Simulation summary

Mg3Ti2 (space group R-3m)
functional: PBEsol+DMFT
calculated band gap: 0.00 eV

PbHfO4 (space group P-42_1m)
functional: HSE06
calculated smallest direct gap: 2.441 eV